Computed values

- Ge3 O4 (P42/mbc), C substitutional on O, Wyckoff position 8h (0.1, 0.62, 0), at the chemical potential limit most favourable to the defect: r2SCAN with HSE06 band edges (remark: further charges may be stable) E_form at the VBM (q = 0) 3.42 eV, E_form at the VBM (q = -1) 4.11 eV, E_form at the VBM (q = -2) 5.70 eV
- Ca3Ge2As4 (P21/c), Te on As's site, site 4e at 0.0 0.56 0.75, in the growth that favours it most: r2SCAN with HSE06 band edges formation energy (EF = Eg/2) 0.92 eV